DFT results

Q: What does LDA give for a neutral Sn self-interstitial in Sn$_3$Ge$_4$ (space group P$\bar{1}$, no. 2) (28-atom cell, Ge-rich) (remark: doubtful: it includes the strain energy of another functional's geometry)?
A: The energy of formation is 2.13 eV.

Q: What does TM give for a neutral Fe self-interstitial in YFePdSi$_2$ (space group I$\bar{4}$m2, no. 119) (25-atom cell, from the pure elements) (remark: doubtful: it includes the strain energy of another functional's geometry)?
A: The energy of formation is 2.71 eV.